Computed values

| crystal | symmetry | method | remark | mean electron effective mass [m_e] |
|---|---|---|---|---|
| tetragonal ordered In<sub>0.5</sub>Al<sub>0.5</sub>BSb<sub>2</sub> | I-42m, No. 121 | HSE06 | doubtful: the gap is so narrow that the bands may be inverted | 0.09 |
| SnSiO4 | Cmmm | PBEsol | - | 0.27 |